Computed values

[PET-OMat-S (machine-learned potential)] HfZrPt2Ge2 (space group P-4m2): ΔH_mix relative to ZrPtGe (F-43m) and HfPtGe (F-43m) = -0.738 meV/atom